lithium hydrogen selenide (R3̄, no. 148) | GGA-PBE | density 2.07 g/cm³ | energy above competing phases 33 meV/atom | cohesive energy 2.78 eV/atom